Co4 Ge2 Sc1 (P4_2/mnm, #136); r2SCAN; number of electrons in occupied 3d states per Sc atom 2.0; occupied Sc 3d band centre relative to EF -2.23 eV; number of electrons in occupied 3d states per Co atom 7.8; occupied Co 3d band centre relative to EF -2.59 eV; number of electrons in occupied 4s states per Ge atom 1.4; occupied Ge 4s band centre relative to EF -9.71 eV
BaPdAuGaSn (P4/nmm); r2SCAN; number of electrons in occupied 5p states per Ba atom 6.0; occupied Ba 5p band centre relative to EF -13.51 eV; number of electrons in occupied 4d states per Pd atom 9.4; occupied Pd 4d band centre relative to EF -3.14 eV; number of electrons in occupied 5d states per Au atom 9.6; occupied Au 5d band centre relative to EF -4.89 eV
Ge3 La8 Sb3 (C2, #5); r2SCAN+rVV10; number of electrons in occupied 4p states per Ge atom 3.0; occupied Ge 4p band centre relative to EF -1.59 eV; number of electrons in occupied 5s states per Sb atom 1.5; occupied Sb 5s band centre relative to EF -9.31 eV; number of electrons in occupied 5p states per Sb atom 3.6; occupied Sb 5p band centre relative to EF -2.59 eV
half-Heusler HfNiSn; r2SCAN; number of electrons in occupied 5p states per Sn atom 3.1; normalized first moment of the occupied Sn 5p projected density of states about the VBM -2.73 eV
N1 Ti1 Zr1 (C2/m, #12); r2SCAN; number of electrons in occupied 4d states per Zr atom 2.8; occupied Zr 4d band centre relative to EF -2.06 eV; number of electrons in occupied 3d states per Ti atom 2.6; occupied Ti 3d band centre relative to EF -1.96 eV; number of electrons in occupied 2p states per N atom 4.1; occupied N 2p band centre relative to EF -5.11 eV
Pb2InAlS5 (Cmc21); r2SCAN; number of electrons in occupied 6s states per Pb atom 1.9; normalized first moment of the occupied Pb 6s projected density of states about the VBM -6.89 eV; number of electrons in occupied 6p states per Pb atom 1.4; number of electrons in occupied 5s states per In atom 0.9; normalized first moment of the occupied In 5s projected density of states about the VBM -6.05 eV; number of electrons in occupied 5p states per In atom 1.5
Ga1 Mo1 Ti6 (P-6m2, #187); r2SCAN; number of electrons in occupied 3d states per Ti atom 2.9; occupied Ti 3d band centre relative to EF -1.45 eV; number of electrons in occupied 4d states per Mo atom 5.5; occupied Mo 4d band centre relative to EF -1.94 eV; number of electrons in occupied 4s states per Ga atom 1.2; occupied Ga 4s band centre relative to EF -7.06 eV
Ag1 Au4 Cu1 (C2/m, #12); r2SCAN; number of electrons in occupied 3d states per Cu atom 9.8; occupied Cu 3d band centre relative to EF -2.30 eV; number of electrons in occupied 4d states per Ag atom 9.9; occupied Ag 4d band centre relative to EF -4.71 eV; number of electrons in occupied 5d states per Au atom 9.8; occupied Au 5d band centre relative to EF -4.44 eV
Bi1 La1 Te1 Y1 (R3m, #160); r2SCAN+rVV10; number of electrons in occupied 6p states per Bi atom 3.8; occupied Bi 6p band centre relative to EF -2.64 eV; number of electrons in occupied 5s states per Te atom 1.6; occupied Te 5s band centre relative to EF -12.49 eV; number of electrons in occupied 5p states per Te atom 4.5; occupied Te 5p band centre relative to EF -4.25 eV
K1 Li1 Mg1 S2 (C2/m, #12); r2SCAN; number of electrons in occupied 3p states per K atom 6.0; normalized first moment of the occupied K 3p projected density of states about the VBM -12.82 eV; number of electrons in occupied 3p states per S atom 5.4; normalized first moment of the occupied S 3p projected density of states about the VBM -1.04 eV
Ta10Ga6N (P-31m); r2SCAN; number of electrons in occupied 2p states per N atom 4.0; occupied N 2p band centre relative to EF -6.10 eV
Mg4Ga2Al (P-1); r2SCAN; number of electrons in occupied 4s states per Ga atom 1.4; occupied Ga 4s band centre relative to EF -6.70 eV; number of electrons in occupied 4p states per Ga atom 3.1; occupied Ga 4p band centre relative to EF -3.17 eV; number of electrons in occupied 3p states per Al atom 3.1; occupied Al 3p band centre relative to EF -3.24 eV
SmIrIn2 (Cmcm); r2SCAN; number of electrons in occupied 5p states per In atom 2.1; occupied In 5p band centre relative to EF -3.07 eV
Hf1 Ni5 P2 (Immm, #71); r2SCAN; number of electrons in occupied 5d states per Hf atom 3.1; occupied Hf 5d band centre relative to EF -3.35 eV; number of electrons in occupied 3d states per Ni atom 8.8; occupied Ni 3d band centre relative to EF -2.43 eV; number of electrons in occupied 3p states per P atom 3.8; occupied P 3p band centre relative to EF -5.88 eV
Ag5 Al6 Ca3 (Pmmn, #59); r2SCAN; number of electrons in occupied 4d states per Ag atom 9.8; occupied Ag 4d band centre relative to EF -5.61 eV; number of electrons in occupied 3p states per Al atom 2.7; occupied Al 3p band centre relative to EF -2.76 eV
La2MgSnO6 (P21/c); r2SCAN; number of electrons in occupied 5d states per La atom 1.2; normalized first moment of the occupied La 5d projected density of states about the VBM -2.13 eV; number of electrons in occupied 4f states per La atom 0.2; normalized first moment of the occupied La 4f projected density of states about the VBM -1.31 eV; number of electrons in occupied 5s states per Sn atom 0.6; normalized first moment of the occupied Sn 5s projected density of states about the VBM -5.98 eV
Hf3 Sc2 Si4 (P2_1/c, #14); r2SCAN; number of electrons in occupied 3d states per Sc atom 1.9; occupied Sc 3d band centre relative to EF -1.68 eV; number of electrons in occupied 5d states per Hf atom 3.3; occupied Hf 5d band centre relative to EF -2.19 eV; number of electrons in occupied 3p states per Si atom 3.1; occupied Si 3p band centre relative to EF -2.95 eV
Br2 O11 Te6 (Cmcm, #63); r2SCAN+rVV10; number of electrons in occupied 2p states per O atom 4.9; normalized first moment of the occupied O 2p projected density of states about the VBM -3.22 eV
Al7 Ni2 Sr3 (R-3m, #166); r2SCAN; number of electrons in occupied 3d states per Ni atom 9.0; occupied Ni 3d band centre relative to EF -1.88 eV; number of electrons in occupied 3p states per Al atom 2.5; occupied Al 3p band centre relative to EF -2.66 eV
K1 Mn1 Rb1 S3 (P-1, #2); r2SCAN+rVV10; number of electrons in occupied 3p states per S atom 4.8; normalized first moment of the occupied S 3p projected density of states about the VBM -2.36 eV
Bi1 O6 Sr2 Y1 (Fm-3m, #225); r2SCAN; number of electrons in occupied 4d states per Y atom 1.4; normalized first moment of the occupied Y 4d projected density of states about the VBM -2.35 eV; number of electrons in occupied 6s states per Bi atom 0.9; normalized first moment of the occupied Bi 6s projected density of states about the VBM -8.13 eV; number of electrons in occupied 6p states per Bi atom 1.1; normalized first moment of the occupied Bi 6p projected density of states about the VBM -3.73 eV
KMnAs2O7 (P-1); r2SCAN+U; number of electrons in occupied 4p states per As atom 1.2; normalized first moment of the occupied As 4p projected density of states about the VBM -5.41 eV; number of electrons in occupied 2p states per O atom 5.0; normalized first moment of the occupied O 2p projected density of states about the VBM -3.14 eV
C17H14AgClN2O5 (P2_1/m, #11); r2SCAN+rVV10; number of electrons in occupied 2p states per N atom 3.6; normalized first moment of the occupied N 2p projected density of states about the VBM -5.23 eV; number of electrons in occupied 1s states per H atom 0.7; normalized first moment of the occupied H 1s projected density of states about the VBM -5.81 eV; number of electrons in occupied 3p states per Cl atom 1.4; normalized first moment of the occupied Cl 3p projected density of states about the VBM -8.40 eV
C11H13BrN2O2 (P21); r2SCAN+rVV10; number of electrons in occupied 2p states per N atom 3.7; normalized first moment of the occupied N 2p projected density of states about the VBM -7.50 eV; number of electrons in occupied 4p states per Br atom 5.7; normalized first moment of the occupied Br 4p projected density of states about the VBM -1.27 eV